Computed values

Calculations on Cl substituting for Si at the coincidence interface of B20 CoSi(001) with two sheets of graphene (substituting for Si 1.0 Å from the interface plane, one solute atom per 0.77 nm², matched at 4:15 surface cells, rotated by 15°, graphene strained by 0.8% and -3%) with r2SCAN+rVV10 (remark: not checked against measurements; an idealized interface, with no sites tried inside the graphene; r2SCAN probably overstates its magnetism; may not be fully relaxed; the host has moments that may be an artifact; the interface was relaxed in a higher electronic state; the solute relaxes over 1 Å off that site) yield an E$_{seg}$ relative to a substitutional site in bulk CoSi (negative if bound) of -3.74 eV. With r2SCAN, we obtain for Mn substituting for Co at the coincidence interface of B20 CoSi(001) with Ti-terminated TiN(111) (substituting on the most compressed Co site, one solute atom per 1.15 nm², matched at 6:15 surface cells, rotated by 0°, TiN strained by 1.5% and -2.4%) (remark: not checked against measurements; an idealized interface, with no sites tried inside the TiN; r2SCAN probably overstates its magnetism; the host has moments that may be an artifact; the interface was relaxed in a higher electronic state) an E$_{seg}$ relative to a substitutional site in bulk CoSi (negative if bound) of -0.09 eV.